Calculated properties

Q: What does MACE-MPA-0 (machine-learned potential) give for Au3NiCoFe (Pm)?
A: The enthalpy of mixing ΔH_mix from the Amm2 end members FeCoNi4 and FeCoAu4 is 37.19 meV per atom.